Computed values

When a sheet of USbAsO₆ (+1% biaxial strain in its plane) is calculated with HSE, the theoretical lowest direct bandgap is 3.756 eV, the strain-induced change in total energy is 1.155 meV/atom and the average in-plane stress (tensile positive) is 0.607 N/m. We ran HSE on chalcopyrite BeGeN₂ and found that its average volume per atom is 9.1 Å³ per atom.